Si₃₆O₇₅H₆ model of amorphous SiO₂ with a 1:6 OH-to-Si ratio, reaction Si-OH + H2O → Si-OH + H2O of one molecule with one Si-OH bond, at one 1.62 Å bond picked for a low transition state, with the attacked Si bonded to 4 O, and the leaving O to 1 H and 1 Si at an angle of 114° to the bond, at the transition state
functional: r2SCAN+rVV10
remark: the glass is a bond-switching model; the highest of 2 saddles
partial charge of the attacked silicon from Bader analysis: 3.25 e
Bader charge of the leaving oxygen: -1.42 e
Bader charge of the oxygen from the molecule: -1.39 e
QTAIM charge of the transferred H atom: 0.66 e

interstitial H in amorphous In-Ga-Zn oxide (In:Ga:Zn = 2:1:2), mean over sites
functional: HISS
remark: a learned potential made the glass; not checked against measurements; leaves out levels buried in the valence band, so may be too shallow; some of its traps are shallow in r2SCAN, and may ionise in a larger cell
filled Kohn-Sham defect level relative to the conduction band minimum (charge -1, as a hydroxyl beside two trapped electrons): -1.14 eV

clean tungsten (110) surface, MoCl5 adsorbed on a full inhibitor layer of (dimethylamino)dimethyl(octyl)silane (bound by SiMe2(nOct)(NMe2) → SiC11H26N* + CH3*; 1.3 per nm²), 1.48 nm² cell
functional: r2SCAN+rVV10
remark: not checked against measurements; the inhibitors move aside, over an unknown barrier
molecular adsorption energy (negative if bound): -5.96 eV

reaction Al(C2H5)* → Al* + C2H5* on Al-terminated θ-CuAl2(001)
functional: r2SCAN+rVV10//rev-vdW-DF2
remark: this method puts whole depositions too far uphill
ΔE_rxn (species adsorbed separately): -0.08 eV

an isolated pair of neutral S and As atoms, lowest electronic state found, head-on collision, by centre-of-mass energy
functional: scalar-relativistic r2SCAN
remark: not checked against measurements
apsis of the collision at 1 eV: 1.591 angstrom
apsis of the collision at 3 eV: 1.538 angstrom
apsis of the collision at 10 eV: 1.416 angstrom
apsis of the collision at 30 eV: 1.235 angstrom
apsis of the collision at 100 eV: 0.969 angstrom
apsis of the collision at 300 eV: 0.722 angstrom

Zr_Ni defect 0.3 Å beneath the Ni/Si-terminated (111) surface of NiSi, axes b < a < c, Zr relaxes off the site
functional: BEEF-vdW on rescaled rev-vdW-DF2 geometries
remark: the same calculation in rev-vdW-DF2 missed its lab check on pure metals; a host atom moved far off its site; reference state: metastable, as a structure with a displaced host atom lies lower
impurity segregation energy, E(this site) − E(same site type 4.0 Å deep): -2.12 eV

CoCl2 adsorbed on Co/Si-terminated CoSi(100)
functional: detailed balance with unit sticking on r2SCAN+rVV10//rev-vdW-DF2
remark: the same calculation in rev-vdW-DF2 missed its lab check on binding energies; the slab's lower magnetic state isn't used
log₁₀ of the desorption rate coefficient in s⁻¹ at 200 °C: -17.9
log₁₀ of the desorption rate coefficient in s⁻¹ at 300 °C: -11.7
log₁₀ of the desorption rate coefficient in s⁻¹ at 400 °C: -7.4

iodine atom replacing selenium in a free-standing 2H-MoSe₂ monolayer
functional: dielectric-dependent range-separated hybrid r2SCAN
remark: a further charge may be stable
thermodynamically stable charge state with the Fermi level at mid-gap: 1 e
highest thermodynamically stable charge state: 1 e
most negative thermodynamically stable charge: -1 e

ZnInGaO4 (space group R3m), Zr on Zn's site, ordered model, charge +2, no free-carrier scattering, 1e20 defects/cm³
functional: r2SCAN + T-matrix and Boltzmann transport
remark: this method missed its lab check on dopants that give free carriers; the defect's scattering is probably a little low; the real, disordered material conducts heat much less well
mean defect scattering rate of 0.5 THz phonons: 0.016 ns⁻¹
mean defect scattering rate of 1 THz phonons: 0.22 ns⁻¹
mean defect scattering rate of 1.5 THz phonons: 1.4 ns⁻¹
mean defect scattering rate of 2 THz phonons: 7.3 ns⁻¹
mean defect scattering rate of 3 THz phonons: 46 ns⁻¹
mean defect scattering rate of 4 THz phonons: 29 ns⁻¹

4H-SiC (space group P63mc), interstitial C, net spin 1 μB at charge -1 and 0 μB at charge -2
functional: r2SCAN
remark: such energies were too low in their lab check
vertical absorption energy for exciting an electron from the defect at charge -2 to the conduction band: 0.69 eV
vertical transition energy for radiative hole capture, initial charge state -2: 1.92 eV

Si nitride Si-N scission by H₃PO₄ (Si(NH₂)₂F-NH₂ cluster, aqueous phase), 3 further explicit waters, etchant at 1 mol/L, associative path
functional: ωB97M-V/SMD//B3LYP-D4
remark: this method missed its lab check
Gibbs energy ΔG at 25 °C of the third intermediate (an adduct) referenced to infinitely separated reactants: -49.7 kJ/mol
Gibbs free energy of the fourth intermediate (adduct) relative to the separated reactants at 25 °C: -74.7 kJ/mol
ΔG(TS5) vs. separated reactants (3 H transfers, 25 °C): -66.4 kJ/mol
relative free energy ΔG of the adduct IM5 at 25 °C (separated reactants taken as zero): -119.7 kJ/mol
free energy of the sixth transition state (Si-N bond breaking) relative to the isolated reactants at 25 °C: -78.4 kJ/mol
ΔG of the product complex vs. separated reactants (25 °C): -113.6 kJ/mol

gaseous Ga(CF3), name: (trifluoromethyl)gallium
functional: ωB97M-V without VV10//ωB97X-D3(BJ)
net dipole moment: 3.08 D